Calculated properties

| compound | symmetry | theory | formation energy [eV per atom] |
|---|---|---|---|
| BaSr2Hf6N9 | P6_3/mmc | DFT-r2SCAN | -1.71 |
| Li2Ti3Pd2AuAl3 | Imm2 | B3LYP | -0.67 |